DFT results

clean monoclinic HfO2(-111) surface, surface Hf atom (bonded to 6 O, and to Cl of the adsorbate; 1.0 Å below the adsorbate-free surface's top heavy atom; one of 2 alike) beside intact adsorbed MoO2Cl2, θ = 0.76 nm⁻² | r2SCAN on r2SCAN+rVV10 geometries | Bader effective charge of hafnium in the ground state 2.61 e | Bader charge of Hf with the core hole (hole charge included) 2.73 e | initial-state ΔBE(Hf 4f7/2) range across like atoms (max − min) 0.10 eV